Calculated properties

## Hf$_{3}$Cu$_{4}$ intermetallic in I4/mmm, no. 139
r²SCAN results
bulk modulus: 141 GPa

## cementite (Fe3C) in Pnma
r²SCAN results
self-consistent anisotropy field in r2SCAN: 0.4 T
self-consistent magnetic hardness κ in r2SCAN: 0.29
self-consistent bound on the energy product in r2SCAN: 500 kJ/m³
magnetisation μ0M in r2SCAN: 2.11 T

## Ti$_{3}$Mn$_{2}$Ag intermetallic in P4/mmm, no. 123
r²SCAN results
volume: 14.5 Å³ per atom

## PdSn in Pm-3m
r²SCAN results
magnetic moment: 0.00 μB per atom

## MnCuGa intermetallic in P6$_{3}$/mmc, no. 194, (0001) facet
r²SCAN results
surface energy: 1.49 J/m²

## antiperovskite Mg$_{3}$AsN
r²SCAN results
shear modulus: 80 GPa
Young's modulus: 188 GPa

## Hf2N in P42/mnm, (101) surface
r²SCAN results
surface energy: 2.56 J/m²

## zinc zirconium nitride ZnZr$_{6}$N$_{3}$ in P2$_{1}$/m, no. 11, (20-1) facet
r²SCAN results
work function: 3.96 eV